{"compound": "AgGeF5", "space_group": "C2/c", "method": "r2SCAN", "shear modulus of elasticity [GPa]": 12, "Young's modulus [GPa]": 32}
{"compound": "PtIn16Sb15", "space_group": "I-4m2", "system": "(100) surface", "method": "r2SCAN", "remark": "on the PtIn8Sb7 side of (100), next to Pt", "kinetic barrier to dissociative adsorption of CH4 gas with the r2SCAN meta-GGA [eV]": 0.59, "dissociation barrier of adsorbed CH4 (r2SCAN) [eV]": 0.74, "r²SCAN transition state energy for dissociative chemisorption of CH4 [eV]": 0.59, "adsorption energy ΔE_ads of CH4 dissociated into neighboring fragments, calculated with r2SCAN [eV]": 0.26}
{"compound": "SrTh3CN3", "space_group": "Pm-3m", "method": "HSEsol", "calculated energy gap [eV]": 0.0}
{"compound": "Ti3Hg2C2", "space_group": "R-3m", "method": "r2SCAN", "volume per atom [Å³ per atom]": 14}
{"compound": "gamma′-Pt3Al(221) slab", "method": "r2SCAN", "surface energy γ [J m-2]": 2.0}
{"compound": "KSr2Hf2TiON5", "space_group": "P4/nmm", "method": "r2SCAN", "mass per unit volume [g/cm3]": 6.08, "formation energy with respect to competing phases [meV per atom]": 34, "cohesive energy per atom [eV per atom]": 5.86}
{"compound": "NaAg2MgZnGa3S8", "space_group": "P2", "method": "the study of doping limits (r2SCAN, against HSE06's band edges)", "p-type doping limit relative to the valence band maximum [eV]": 0.86, "n-type Fermi-level pinning position below the conduction band edge [eV]": 1.18, "minimum of the electron and hole doping limits [eV]": 0.86}
{"compound": "CaY10HfON11", "space_group": "P4/mmm", "method": "r2SCAN+rVV10", "magnetization M [μ_B/atom]": 0.0}
{"compound": "ScHf7TiN11", "space_group": "Cm", "method": "PBEsol", "bulk modulus K [GPa]": 239}
{"compound": "MoGa3Al", "space_group": "R-3m", "method": "r2SCAN+rVV10", "ΔHf [eV per atom]": -0.1}
{"compound": "Cu7Ge(0001) slab", "space_group": "P-6m2", "method": "the study of adsorption in HSE06 (starting from r2SCAN's structures)", "hydrogen adsorption energy calculated with the HSE06 hybrid functional [eV]": -0.38, "sulfur adsorption energy calculated with the HSE06 hybrid functional [eV]": -0.98, "HSE06 adsorption energy difference ΔE_H* − ΔE_S* [eV]": 0.60}
{"compound": "Mg2Ti3O8", "space_group": "P63mc", "method": "HSE06", "calculated minimum direct band gap [eV]": 4.52}